Simulation summary

Q: What does r2SCAN meta-GGA give for Yb2(C2O4)(HPO3)2·4H2O (space group P-1)?
A: The effective density of states at the valence band edge at room temperature is 2.5e+20 per cm³, the energy separation to the next valence band of the same spin is 0.02 eV and the energy offset to the valence-band maximum of the other spin channel is 0.16 eV.

Task: estimate the r2SCAN+rVV10 result for Sr4SeS3 (space group P4/mmm).
Answer: B/G 1.50, longitudinal sound velocity 5.02 km/s, shear-wave speed c_s 2.98 km/s, average sound speed v_avg 3.30 km/s, Debye characteristic temperature 324 K and minimum phonon thermal conductivity 0.66 W/m·K

Q: What does r2SCAN+rVV10 give for AsTe (space group Fm-3m)?
A: The nearest-neighbour bond length d(As–Te) is 2.94 Å.

Task: estimate the r2SCAN meta-GGA result for MgMnSnS4 (space group Imma).
Answer: net magnetic moment μ 0.00 μB/atom

Q: What does r2SCAN meta-GGA give for LuPdGe (space group Imm2)?
A: The mean Bader charge on lutetium atoms is 1.69 e, the mean Bader charge on palladium atoms is -1.05 e and the mean Bader charge on germanium atoms is -0.65 e.

Q: What does r2SCAN meta-GGA give for Sr2PdGa5 (space group Cmcm)?
A: The unscreened plasma frequency is 2.98 eV, the rms Fermi velocity ⟨v_F²⟩^(1/2) is 5.50 ×10⁵ m/s, the figure of merit ρ_0λ is 32.5 ×10⁻¹⁶ Ω m², the minimum unscreened plasma frequency is 2.09 eV, the maximum plasma frequency is 3.76 eV and the ρλ product along the best axis is 21.2 ×10⁻¹⁶ Ω m².

Q: What does r2SCAN meta-GGA give for Ca2YSbO6 (space group R3)?
A: The G-modulus is 72.1 GPa, the tensile modulus is 185 GPa, the Poisson's ratio is 0.28, the density ρ is 4.77 g/cc, the inverse volume compressibility is 139 GPa and the A_U is 0.29.

Task: estimate the r2SCAN meta-GGA result for Ti3BBi (space group P63/mmc).
Answer: Ti 3d projected DOS at the Fermi level (states/eV per Ti atom) 0.56, B 2p projected DOS at the Fermi level (states/eV per B atom) 0.064, Bi 6s projected DOS at the Fermi level (states/eV per Bi atom) 0.009 and Bi 6p projected DOS at the Fermi level (states/eV per Bi atom) 0.060

Task: estimate the HSE06 hybrid DFT result for Sr2Ag2NiO2Se2 (space group I4/mmm).
Answer: theoretical band-gap energy 1.71 eV

Task: estimate the r2SCAN meta-GGA result for Na2(O2)Cl (space group C2/m).
Answer: effective density of states at the valence band edge at room temperature 1.9e+20 per cm³, energy separation to the next valence band of the same spin 2.72 eV and energy offset to the valence-band maximum of the other spin channel 0.54 eV

Q: What does r2SCAN meta-GGA give for Sr2RhPt3 (space group R-3m)?
A: The number of electrons in occupied 4d states per Rh atom is 8.6, the band center ε_4d − E_F of occupied Rh states is -1.90 eV, the number of electrons in occupied 5d states per Pt atom is 9.2 and the band center ε_5d − E_F of occupied Pt states is -3.22 eV.

Q: What does HSE06 hybrid DFT give for BaSr7Cu4Co4O24 (space group Cm)?
A: The theoretical band-gap energy is 0.00 eV.

Task: estimate the r2SCAN meta-GGA result for Sr3Ir4In4 (space group I-43m).
Answer: unscreened intraband plasma energy 2.46 eV, lowest plasmon energy ħω_pl 11.69 eV, plasmonic FOM (−Re ε/Im ε) at 633 nm 0.17, solar energy absorption of an opaque layer 47 %, visible light transmittance of a 10 nm film 40 % and average interband ε₂ between 800 and 2500 nm 29

Q: What does r2SCAN meta-GGA give for rhombohedral silver bismuth selenide?
A: The in-plane electron effective mass m*_ab is 0.14 m_0 and the effective electron mass in the c direction is 0.58 m_0.

Task: estimate the r2SCAN meta-GGA result for CaLa2GaO (space group P4/mmm).
Answer: electric field gradient (EFG) V_zz at calcium nuclei -3.52 ×10²¹ V/m², asymmetry parameter of the electric field gradient at Ca 0.00, magnitude of e²qQ/h at the Ca site 3.48 MHz, highest Ca NQR frequency 0.745 MHz, electric field gradient (EFG) V_zz at lanthanum nuclei -9.22 ×10²¹ V/m² and asymmetry parameter of the electric field gradient at La 0.17

Q: What does r2SCAN meta-GGA give for PdGeBi (space group C2/m)?
A: The ρλ figure of merit along the worst transport axis is 21.5 ×10⁻¹⁶ Ω m².